DFT-r2SCAN run on tetragonal WO3 [P-42_1m, no. 113] (remark: doubtful) finished: mean nearest-neighbour (NN) spacing = 1.783 Å, minimum nearest-neighbour distance for W = 1.759 Å
DFT (LDA) run on MgO, isolated sheet finished: in-plane ⟨Y2D⟩ = 128.5 N/m